HISS run on NbTiCN (P2/m), on the lattice of VTiCN finished: N(E) within ~0.2 eV of E_F = 0.220 states/eV per atom
PBEsol run on BaHHgSb (#129), constrained to the BaHgAsH lattice finished: N(E) within ~0.2 eV of E_F = 0.132 states/eV per atom
PBEsol run on B2 TiCo (Pm-3m), +1% biaxial strain in the (110) plane finished: N(E) within ~0.2 eV of E_F = 1.054 states/eV per atom, avg. Fermi velocity v_F = 3.169 10⁵ m/s, DOS spin polarization near E_F = 20.29 %, largest single-site spin moment (m_max) = 0.843 Bohr magnetons, energy difference ΔE with respect to the unstrained lattice = 2.102 meV per atom, average in-plane stress (tensile positive) = 2.668 GPa
r²SCAN+SOC run on TiInSn (Cmcm) finished: N(E) within ~0.2 eV of E_F = 0.532 states/eV per atom
r²SCAN-L run on Co₄IrSc (#216) finished: N(E) within ~0.2 eV of E_F = 0.946 states/eV per atom, DOS spin polarization near E_F = -67.33 %, largest single-site spin moment (m_max) = 1.688 Bohr magnetons
HSE06 run on Li₃Zn (#123) (remark: doubtful: it relaxed to a cell whose proportions differ from the given one's by over 8%) finished: N(E) within ~0.2 eV of E_F = 0.366 states/eV per atom, avg. Fermi velocity v_F = 7.774 10⁵ m/s
WC run on Ag₂AuZn (#123), constrained to the AuCu₂Zn lattice finished: N(E) within ~0.2 eV of E_F = 0.271 states/eV per atom, avg. Fermi velocity v_F = 10.86 10⁵ m/s
vdW-DF-C09 run on CuNiSb₂ (#164) finished: N(E) within ~0.2 eV of E_F = 0.389 states/eV per atom, avg. Fermi velocity v_F = 7.234 10⁵ m/s
rVV10 run on TaW2S2Se4 (P3m1) finished: N(E) within ~0.2 eV of E_F = 0.499 states/eV per atom, isotropic shear modulus μ (Hill approximation) = 26.74 GPa, E_VRH = 67.14 GPa, c11 = 138.4 GPa, c12 = 13.97 GPa, c13 = 24.29 GPa
r²SCAN+SOC run on HfMgRh₄Zn₂ (#123) finished: N(E) within ~0.2 eV of E_F = 0.344 states/eV per atom
PBEsol run on CrNb₅ (#65), under biaxial strain of -3.6% in the (010) plane, other dimensions fixed finished: N(E) within ~0.2 eV of E_F = 1.192 states/eV per atom, energy difference ΔE with respect to the unstrained lattice = 56.20 meV per atom, average in-plane stress (tensile positive) = -16.50 GPa
AM05 run on AuNTaZr₂ (#123) finished: N(E) within ~0.2 eV of E_F = 0.549 states/eV per atom
r2SCAN run on BaMgCu (P4/nmm) finished: N(E) within ~0.2 eV of E_F = 0.726 states/eV per atom, direction-averaged ω_p = 4.061 eV, Drude plasma frequency for light polarized in the basal plane = 4.458 eV, ħω_p,c = 3.119 eV, (ρλ)_avg over directions = 15.82 10⁻¹⁶ Ω m², bulk resistivity × MFP, basal plane = 13.50 10⁻¹⁶ Ω m²
r²SCAN-L run on AgNi₇ (#225), constrained to the Pd₇Ag lattice (remark: doubtful) finished: N(E) within ~0.2 eV of E_F = 1.669 states/eV per atom
r²SCAN+rVV10 run on CoFeGe₂Sc (#119), -1.5% (001) biaxial strain finished: N(E) within ~0.2 eV of E_F = 0.575 states/eV per atom, energy difference ΔE with respect to the unstrained lattice = 5.648 meV per atom, average in-plane stress (tensile positive) = -3.945 GPa
rVV10 run on Pt₂Se₆Sn (#164) finished: N(E) within ~0.2 eV of E_F = 0.182 states/eV per atom, isotropic shear modulus μ (Hill approximation) = 22.17 GPa, E_VRH = 57.56 GPa, c11 = 131.1 GPa, c12 = 48.65 GPa, c13 = 30.49 GPa
WC run on C₂GeTi₄Zn (#187) finished: N(E) within ~0.2 eV of E_F = 0.516 states/eV per atom
LDA (VWN) run on C₂Sc₃ (#166) finished: N(E) within ~0.2 eV of E_F = 0.368 states/eV per atom
OFR2 run on CrHf₂In (#123) finished: N(E) within ~0.2 eV of E_F = 0.670 states/eV per atom, avg. Fermi velocity v_F = 3.210 10⁵ m/s
MS1 run on TaSb2 (P4/nmm), on the lattice of HfSb2 finished: N(E) within ~0.2 eV of E_F = 0.569 states/eV per atom
PBEsol+D3(BJ) run on GeSi7C2 (R3m), at 2 GPa finished: N(E) within ~0.2 eV of E_F = 0.095 states/eV per atom
LDA run on ordered MoGe₀.₄Si₀.₆ (#123) finished: N(E) within ~0.2 eV of E_F = 0.970 states/eV per atom
r²SCAN+rVV10 run on Ag₂In₂SbSn (#99) finished: N(E) within ~0.2 eV of E_F = 0.339 states/eV per atom
r²SCAN+SOC run on MnTaTe₄ (#10) finished: N(E) within ~0.2 eV of E_F = 0.406 states/eV per atom, largest single-site spin moment (m_max) = 3.895 Bohr magnetons, maximum absolute local orbital moment = 0.039 Bohr magnetons